Calculated properties

According to r2SCAN meta-GGA, a neutral Si vacancy (VSi) (site 4 of 5) in Si₅C₇ [#6] (24-atom supercell, Si-rich conditions) has a formation energy of 3.0 eV.
At the r2SCAN meta-GGA level, neutral interstitial Si (Siᵢ) in X2-scandium oxyorthosilicate (32-atom simulation cell, with respect to the elemental phases) shows a formation energy of 5.1 eV.
According to HSE06 hybrid DFT, a neutral Zr-on-Hf antisite (ZrHf) in Hf₂Zr₅NbN₈ [#10] (32-atom simulation cell, with respect to the elemental phases) (remark: doubtful: it includes the strain energy of another functional's geometry) has a formation energy of -0.2 eV.
At the BEEF-vdW level, a neutral Si vacancy (VSi) (site 3 of 4) in W₃Ti₅Si₈ [#25] (32-atom simulation cell, with respect to the elemental phases) (remark: doubtful: it includes the strain energy of another functional's geometry) shows a formation energy of 2.6 eV.